Compound  System  Theory  Remark  Result
N₂H₄(ads) → NH₂NH(ads) + H(ads) on Ru(101̄5) at a NH precoverage of 8.9 nm⁻²  1.35 nm² surface supercell  optB88-vdW//rev-vdW-DF2  not checked against measurements  energy of reaction with all species adsorbed separately 0.01 eV
Ge(110), with one H on each top Ge atom  etch step (*Ge)(*GeH)2GeH + Br2(g) → (*GeH)2GeHBr + *GeBr (Br2 breaking the Ge-Ge back bond), 1.36 nm² cell  r2SCAN+rVV10  not checked against measurements  E(product) − E(separated reactants) -1.59 eV
Mo(NH₃)P(PF₃)* → Mo(NH₃)P* + PF₃* on the Mo/N-terminated β-Mo₂N(001) surface  -  optB88-vdW//rev-vdW-DF2  this method puts whole depositions too far uphill  energy of reaction with all species adsorbed separately 0.21 eV
adsorbed-state conversion of Hf(NH₂)Br₂ into Hf(HBr)(NH)Br on (100)-oriented HfN with hafnium/nitrogen surface termination  -  rev-vdW-DF2  this method puts whole depositions too far uphill  energy of reaction with all species adsorbed separately 2.23 eV
dissociation of adsorbed HI into adsorbed H and I on Si-terminated TaSi₂(101̄2) precovered with 7.9 Si per nm²  1.53 nm² surface supercell  rev-vdW-DF2  not checked against measurements; the surface itself rearranges  energy of reaction with all species adsorbed separately -1.03 eV
vitreous La₂O₃  reaction La-O + CH3OH → La-OCH3 + H-O of one molecule with one La-O bond, for a single typical 2.48 Å bond, target La 7-fold coordinated by O, leaving O 4-fold by La at 93°, 98° and 103° to the bond  rev-vdW-DF2 on r2SCAN+rVV10 geometries  the same calculation in r2SCAN+rVV10 missed its lab check on reaction energies; a learned potential made the glass; other bonds change too; the search is unsure in glasses with a metal; the molecule falls apart with no barrier; the attacked bond doesn't fully break  reaction energy relative to the gas-phase molecule and the pristine glass (negative = exothermic) 0.45 eV
Si(CH₃)₂(N(C(CH₃)(NCH₃))(CH₃))(ads) → Si(CH₃)(N(C(CH₃)(NCH₃))(CH₃))(ads) + CH₃(ads) on Co(0001)  -  optB88-vdW//rev-vdW-DF2  not checked against measurements  energy of reaction with all species adsorbed separately 0.11 eV
H loss from adsorbed AlH(CH₃)₂ to give Al(CH₃)₂* and H* on the Al/Sc termination of Al₃Sc(111) after preadsorption of 4.3 N(CH₃)₂/nm²  1.16 nm² surface supercell  r2SCAN+rVV10//rev-vdW-DF2  this method puts whole depositions too far uphill  energy of reaction with all species adsorbed separately -0.26 eV